Simulation summary

Formula	System	Functional	Remark	Result
O-vacancy defect near the interface of an amorphous Al₂O₃ film on amorphous In₃GaZn₂O₈	1.2 Å from interface 1 in a-Al₂O₃, coordinated by 3 Al	HISS	one site in one model; one charge is only metastable; not converged with the cell's size; a lower structure may be missing; the same calculation in HSE06 missed its lab check	(+2/+1) charge transition level above the VBM of amorphous In₃GaZn₂O₈ 6.22 eV; (+2/0) charge transition level above the VBM of amorphous In₃GaZn₂O₈ 4.86 eV
an O vacancy near the interface of amorphous HfO2 on amorphous In3GaZn2O8	2.9 Å into the amorphous In3GaZn2O8 from interface 1, at a site bonded to 2 Ga + 2 In	TASK	one site in one model; a metastable level in HSE06; the glass itself may hold the carrier; a charge may be bound only by the small cell; the same calculation in HSE06 missed its lab check	(+1/0) charge transition level above the VBM of amorphous In₃GaZn₂O₈ 1.59 eV